Computed values

Formula; System; Functional; Remark; Core-level Nb 3d5/2 binding-energy shift (relative to Nb bonded to 5 Cl in gaseous NbCl5, after adding the adsorbate-free surface's work function) [eV]; Initial-state part of the Nb 3d5/2 shift (relative to Nb bonded to 5 Cl in gaseous NbCl5, after adding the adsorbate-free surface's work function) [eV]; Final-state (screening) part of the Nb 3d5/2 shift (relative to Nb bonded to 5 Cl in gaseous NbCl5, after adding the adsorbate-free surface's work function) [eV]
(2×2)-O_fcc/Ir(111) at θ_O = 0.25; Nb atom (bonded to 5 Cl, and to O of the surface) of intact adsorbed NbCl5, coverage 0.98 per nm²; r2SCAN ΔSCF on r2SCAN+rVV10 geometries; "not checked against measurements; partly dissociated, with a bond stretched by over 18%; at best metastable, as a reacted form is lower; a bond of the surface opens; less sure for a transition metal in a compound"; -3.54; -1.08; -2.46